Simulation summary

Li2PbGeS3Se [Cm, #8]; LAK; electron band mass: 0.43 m₀
MgBeSi2P4 [I-4, #82]; DFT-LDA; electron band mass: 0.41 m₀